DFT results

formula  symmetry  system  theory  remark  result
AlIn₃NP₂As  Pm, No. 6  -  TPSS  doubtful: it includes the strain energy of another functional's geometry  energy of mixing from Al4NP2As and In4NP2As in the Pm structure 62.80 meV/atom
YCd₂SbO₆  R3, No. 146  in the unit cell of YCd₂AsO₆  DD-RSH-CAM  -  calculated band gap 5.37 eV
TaV₂ Laves phase  Fd-3m, No. 227  uniaxially strained by -1% along [110]  mBEEF  -  density of states within about 0.2 eV of the Fermi level 1.429 states/eV per atom; energy relative to the unstrained cell 0.298 meV/atom; uniaxial stress, positive in tension -1.076 GPa
Ga₂BiAsO₈  Cmmm, No. 65  in the unit cell of Ga₂BiSbO₈  DFT-r2SCAN  doubtful: differences from other cells or methods may come from unequal k-meshes, smearings or other settings  lowest optical phonon at the zone centre (negative if imaginary) 107.0 cm⁻¹